Computed values

BEEF-vdW gives LuScCF2 [C2/m] an enthalpy of formation of -2.51 eV/atom.
PBEsol gives a neutral Ta-site vacancy (next to 4 Mo and 4 Ta) in Ta2WMo2 [Fmm2] (35-atom simulation cell) a N(E) within ~0.4 eV of EF of 0.674 states/eV per atom.
rSCAN predicts that YSc3Al2N6 [P2/m] has a calculated max. energy gap near EF of 0.731 eV and a calculated E_LUMO − E_HOMO of 0.731 eV.
PBEsol predicts that the (001) surface plane of CrCu8 [I4/mmm] (5.4 Å thick film) has a spin polarization around the Fermi energy of -1.79 % and a maximum spin magnetic moment on a single atom of 3.663 μ_B.
HSE06 predicts that the (100) surface plane of La2Ni4P3 [I-4m2] (5.9 Å thick film) has a calculated electronic band gap of 0.00 eV.
HSE06 predicts that Li substituting for Zn (next to 1 Pd and 2 Zn) in Ba3Pd2Zn4 [C2/m] (1 in 12) has a N(E) within ~0.4 eV of EF of 0.534 states/eV per atom.
RS-DDH predicts that Na2ScSbS4 [P2/m] has a calculated electronic band gap of 2.16 eV.
PBEsol gives Ag4ZnCdGe2Se6Te2 [Pm] a mean atomic volume of 26.4 Å3/atom.